Simulation summary

| compound | symmetry | functional | remark | heat of formation [eV atom⁻¹] |
|---|---|---|---|---|
| AuBiOS | Cmme | LDA | doubtful: it includes the strain energy of another functional's geometry | -0.82 |